Crystal; Space group; System; Theory; Remark; Distance between Hf and its 2 nearest N neighbours [angstrom]; Force constant k of the Hf–N stretch (2 nearest N atoms) [eV/Å²]; Separation between hafnium and its 3rd closest neighbouring nitrogen atom [angstrom]; k_stretch(Hf–N) for the 3rd nearest N [eV/Å²]; Hf–N distance (4th nearest N atom) [angstrom]; Spring constant along the line from hafnium to the 4th closest nitrogen atom [eV/Å²]
β-Si₃N₄; P6₃/m; Hf-on-Si substitution (HfSi), defect charge of -2; DFT (PBEsol); its small supercell probably lowers the symmetry; 2.00; 16.6; 2.03; 16.3; 2.09; 10.7